| Crystal | Space group | System | Functional | Remark | Result |
|---|---|---|---|---|---|
| In2Al2N2PAs | Cm | - | LDA | - | density of states within about 0.4 eV of the Fermi level 0.134 states/eV per atom |
| Nb4Si3GeTe4 | I-42m | - | MVS | - | density of states within about 0.4 eV of the Fermi level 0.430 states/eV per atom |
| Ca8LiPd3 | P422 | - | r²SCAN | - | density of states within about 0.4 eV of the Fermi level 0.634 states/eV per atom |
| In2AlAs3 | P6_322 | - | HSE06 | - | density of states within about 0.4 eV of the Fermi level 0.313 states/eV per atom; highest zone-centre vibration of the computed cell 206.8 cm⁻¹; energy of mixing from AlAs and InAs in the P63/mmc structure 61.38 meV/atom |
| SnGaCuZr | P-1 | - | HSE06 | - | density of states within about 0.4 eV of the Fermi level 0.288 states/eV per atom |
| Ag2Au2Sn | Cm | - | r²SCAN+rVV10 | - | density of states within about 0.4 eV of the Fermi level 0.275 states/eV per atom |
| Pt3RhCu2Al6 | I4mm | +1% biaxial strain in the (001) plane | PBEsol | - | density of states within about 0.4 eV of the Fermi level 0.353 states/eV per atom; energy relative to the unstrained cell 1.415 meV/atom; mean in-plane stress, positive in tension 1.819 GPa |
| Sn3TiSe8 | P2/m | - | r²SCAN | - | density of states within about 0.4 eV of the Fermi level 0.250 states/eV per atom |
| SnIn5Ni6 | R32 | - | PBEsol | - | density of states within about 0.4 eV of the Fermi level 0.545 states/eV per atom |
| In3Sc2Mg | P2/m | - | optB88-vdW | - | density of states within about 0.4 eV of the Fermi level 0.653 states/eV per atom |
| TiNbHfN3 | P312 | - | r²SCAN+rVV10 | - | density of states within about 0.4 eV of the Fermi level 0.508 states/eV per atom |
| PdZr2Si2 | C2/m | - | PBEsol | - | density of states within about 0.4 eV of the Fermi level 0.601 states/eV per atom; highest zone-centre vibration of the computed cell 443.1 cm⁻¹ |
| CdB2 | P6/mmm | - | BEEF-vdW | doubtful: it relaxed to a cell whose proportions differ from the given one's by over 8% | density of states within about 0.4 eV of the Fermi level 0.284 states/eV per atom |
| Zn2CdCu3Te6 | P3m1 | - | r²SCAN+D4 | - | density of states within about 0.4 eV of the Fermi level 0.482 states/eV per atom |
| AgAu | Pmma | - | HSE12 | - | density of states within about 0.4 eV of the Fermi level 0.201 states/eV per atom |
| PbCu2Te3 | Cm | - | vdW-DF-cx | - | density of states within about 0.4 eV of the Fermi level 0.544 states/eV per atom |